Simulation summary

Au₄In₃Sb₃ in P3m1, trigonal | DFT (r2SCAN) | frequency of the lowest Γ-point optical mode (negative values denote imaginary frequencies) 19.60 cm-1
BaI₄ in P-1, triclinic | DFT (PBEsol) | frequency of the lowest Γ-point optical mode (negative values denote imaginary frequencies) 24.90 cm-1
GaB2P3 in Imm2 | SevenNet-l3i5 (machine-learned potential) | frequency of the lowest Γ-point optical mode (negative values denote imaginary frequencies) 139.2 cm-1
Y₃Au₂Zn₃ in Cmcm, orthorhombic | PET-OMAD-S (machine-learned potential) | frequency of the lowest Γ-point optical mode (negative values denote imaginary frequencies) 36.64 cm-1
Ir₂Si in Fm-3m, cubic | DFT (PBEsol) | frequency of the lowest Γ-point optical mode (negative values denote imaginary frequencies) 159.4 cm-1
BaThSb₂ in R-3m, rhombohedral | MACE-MPA-0 (machine-learned potential) | frequency of the lowest Γ-point optical mode (negative values denote imaginary frequencies) 69.14 cm-1
FeCoNi₂ in P-3m1, trigonal | DFT (PBEsol) | frequency of the lowest Γ-point optical mode (negative values denote imaginary frequencies) 111.0 cm-1
PdNiZnIn in F-43m, cubic | DFT (PBEsol) | frequency of the lowest Γ-point optical mode (negative values denote imaginary frequencies) 125.3 cm-1
ScMo5 in Cmmm | MACE-MPA-0 (machine-learned potential) | frequency of the lowest Γ-point optical mode (negative values denote imaginary frequencies) 154.8 cm-1
Sr₂Ag₃In₆ in P-62m, hexagonal | DFT (PBEsol) | frequency of the lowest Γ-point optical mode (negative values denote imaginary frequencies) 45.86 cm-1
Sc₄BBr₃Cl₂ in C2/m, monoclinic | MACE-MPA-0 (machine-learned potential) | frequency of the lowest Γ-point optical mode (negative values denote imaginary frequencies) 60.66 cm-1
RhIn₄ in P4/mmm, tetragonal | DFT (PBEsol) | frequency of the lowest Γ-point optical mode (negative values denote imaginary frequencies) 48.97 cm-1
CoPtPdNi in I-4m2, tetragonal | DFT (PBEsol) | frequency of the lowest Γ-point optical mode (negative values denote imaginary frequencies) 124.6 cm-1
Co₂AgAl₃ in P4/mmm, tetragonal | DFT (PBEsol) | frequency of the lowest Γ-point optical mode (negative values denote imaginary frequencies) 76.83 cm-1
Au₄Ag₅In in C2/m, monoclinic | SevenNet-l3i5 (machine-learned potential) | frequency of the lowest Γ-point optical mode (negative values denote imaginary frequencies) 42.93 cm-1
CsHgFCl₂ in P2₁/m, monoclinic | SevenNet-l3i5 (machine-learned potential) | frequency of the lowest Γ-point optical mode (negative values denote imaginary frequencies) 18.62 cm-1
SrY₄In₅ in P4/mmm, tetragonal | DFT (PBEsol) | frequency of the lowest Γ-point optical mode (negative values denote imaginary frequencies) 43.55 cm-1
Na2MgSnSe4 in I-4 | DFT (r2SCAN) | frequency of the lowest Γ-point optical mode (negative values denote imaginary frequencies) 55.87 cm-1
Au₂Cu₂SnSb in I4mm, tetragonal | DFT (PBEsol) | frequency of the lowest Γ-point optical mode (negative values denote imaginary frequencies) 26.63 cm-1
Tl₃OAt in P6₃/mmc, hexagonal | PET-MAD-S 1.6 (machine-learned potential) | frequency of the lowest Γ-point optical mode (negative values denote imaginary frequencies) 22.64 cm-1
Ta3Se4 in P63/m | PET-OMat-S (machine-learned potential) | frequency of the lowest Γ-point optical mode (negative values denote imaginary frequencies) 53.32 cm-1
KIrSe2 in R-3m | PET-OMAD-S (machine-learned potential) | frequency of the lowest Γ-point optical mode (negative values denote imaginary frequencies) 100.5 cm-1
GaAlNP in Pmc2₁, orthorhombic | DFT (PBEsol) | frequency of the lowest Γ-point optical mode (negative values denote imaginary frequencies) 103.0 cm-1
PdCu₄ in C2/m, monoclinic | MEAM (force field) | frequency of the lowest Γ-point optical mode (negative values denote imaginary frequencies) 153.9 cm-1